formula	symmetry	case	functional	remark	result
TiNbRu4Al2 intermetallic	P4/mmm	-1% (001) biaxial strain	vdW-DF	-	mean density of states in a window of roughly ±0.2 eV centred on E_F 0.632 states/eV per atom; strain energy 3.340 meV atom⁻¹; mean in-plane stress (negative in compression) -3.728 GPa
FeCoNi2B4	Pm	-	PBE	-	mean density of states in a window of roughly ±0.2 eV centred on E_F 0.414 states/eV per atom
zirconium tungsten sulfide (ZrWS4)	P-6m2	-1% (0001) biaxial strain	LDA	doubtful: the average over energy may be far from the value at the Fermi level itself, and can even change the other way	mean density of states in a window of roughly ±0.2 eV centred on E_F 0.194 states/eV per atom
AgCuS2	P21/c	-0.75% biaxial strain in the (001) plane	PBE	-	mean density of states in a window of roughly ±0.2 eV centred on E_F 0.395 states/eV per atom; strain energy 0.565 meV atom⁻¹; mean in-plane stress (negative in compression) -0.563 GPa
NaAgB2Te4	I422	-	PBE+D3(BJ)	doubtful	mean density of states in a window of roughly ±0.2 eV centred on E_F 0.086 states/eV per atom
platinum nickel silicide (PtNiSi2)	Pmn2_1	in the PtPdSi2 lattice	PBE	-	mean density of states in a window of roughly ±0.2 eV centred on E_F 0.325 states/eV per atom
iridium cobalt nickel silicide (IrCoNi2Si4)	Pm	-	PBE	-	mean density of states in a window of roughly ±0.2 eV centred on E_F 0.345 states/eV per atom
TaNi3	Pmmn	+1.5% uniaxial strain along [001], other dimensions held	PBE	-	mean density of states in a window of roughly ±0.2 eV centred on E_F 0.633 states/eV per atom; strain energy 2.754 meV atom⁻¹; axial stress under uniaxial loading (tensile positive) 4.953 GPa
barium lead palladium oxide (BaPbPdO3)	Imm2	at 2.5 gigapascals	RPBE	doubtful	mean density of states in a window of roughly ±0.2 eV centred on E_F 0.096 states/eV per atom
ruthenium silicide (RuSi2)	Fm-3m	-	r2SCAN	-	mean density of states in a window of roughly ±0.2 eV centred on E_F 0.688 states/eV per atom; Fermi velocity averaged over the Fermi surface 6.134 10⁵ m/s
LiMnAu2	Fm-3m	at 2 GPa	PBEsol	-	mean density of states in a window of roughly ±0.2 eV centred on E_F 0.445 states/eV per atom; Fermi velocity averaged over the Fermi surface 7.746 10⁵ m/s; spin polarization around the Fermi energy -33.94 %; maximum local spin moment 3.764 μB
RuCoNi intermetallic	C2/m	ε = +3% along [010], all other strain components zero	PBEsol	-	mean density of states in a window of roughly ±0.2 eV centred on E_F 1.437 states/eV per atom; spin polarization around the Fermi energy -16.84 %; maximum local spin moment 1.428 μB; strain energy 12.32 meV atom⁻¹; axial stress under uniaxial loading (tensile positive) 10.99 GPa
vanadium platinum telluride (VPt2Te6)	C2/m	-	PBE+D3(BJ)	-	mean density of states in a window of roughly ±0.2 eV centred on E_F 0.514 states/eV per atom; spin polarization around the Fermi energy 43.75 %; maximum local spin moment 1.795 μB
ordered W0.5Mo0.5Si2	C2/m	-	TPSS	-	mean density of states in a window of roughly ±0.2 eV centred on E_F 0.082 states/eV per atom
barium calcium ruthenium oxide (BaCaRuO4)	I4mm	-	PBEsol	-	mean density of states in a window of roughly ±0.2 eV centred on E_F 0.512 states/eV per atom
BaCu3Ga4 intermetallic	P4/mmm	+1% (001) biaxial strain	WC	-	mean density of states in a window of roughly ±0.2 eV centred on E_F 0.443 states/eV per atom